Calculated properties

DFT-PBEsol gives ordered CuGaSe0.5Te1.5 in C2, no. 5 ((001)-plane biaxial strain: -1.2%) (remark: without LO-TO splitting) a highest phonon wavenumber at q = 0 (without LO–TO splitting) of 229 cm-1. DFT-PBEsol gives Ti3Zn2Ga in P-3m1 (remark: without LO-TO splitting) a highest phonon wavenumber at q = 0 (without LO–TO splitting) of 277 cm-1. DFT-r2SCAN gives ordered In0.5Al0.5P0.5Sb0.5 in Pmm2, no. 25 (in the unit cell of InAlAsSb) (remark: without LO-TO splitting) a highest phonon wavenumber at q = 0 (without LO–TO splitting) of 363 cm-1. DFT-PBEsol predicts that Al1 B1 N2 in P-4m2, no. 115 ((001)-plane biaxial strain: -1%) (remark: without LO-TO splitting) has a highest phonon wavenumber at q = 0 (without LO–TO splitting) of 1079 cm-1. PET-OMAD-S (machine-learned potential) gives LiZnSb (lithium zinc antimonide) in F-43m, no. 216 (remark: without LO-TO splitting) a highest phonon wavenumber at q = 0 (without LO–TO splitting) of 285 cm-1. rVV10 gives Cl1 S1 V1 in C2/m, no. 12 (remark: without LO-TO splitting) a highest phonon wavenumber at q = 0 (without LO–TO splitting) of 447 cm-1. AM05 predicts that KAuI2 in P63/mmc (remark: without LO-TO splitting) has a highest phonon wavenumber at q = 0 (without LO–TO splitting) of 210 cm-1. DFT-PBEsol predicts that N3 Ta2 V1 in Cm, no. 8 (remark: without LO-TO splitting) has a highest phonon wavenumber at q = 0 (without LO–TO splitting) of 683 cm-1. PET-OMAD-S (machine-learned potential) predicts that In2Ga2AlSb5 in I-4m2 (remark: without LO-TO splitting) has a highest phonon wavenumber at q = 0 (without LO–TO splitting) of 312 cm-1. MEAM (force field) gives Pd1 Ti5 in Cmmm, no. 65 (+3% [100] uniaxial strain, lateral dimensions fixed) (remark: without LO-TO splitting) a highest phonon wavenumber at q = 0 (without LO–TO splitting) of 407 cm-1. PET-OMat-S (machine-learned potential) gives In1 Mn2 Sn1 in P4/mmm, no. 123 (remark: not the ground state; without LO-TO splitting) a highest phonon wavenumber at q = 0 (without LO–TO splitting) of 192 cm-1. DFT-r2SCAN gives La1 Lu1 O8 V2 in I-4m2, no. 119 (remark: without LO-TO splitting) a highest phonon wavenumber at q = 0 (without LO–TO splitting) of 915 cm-1.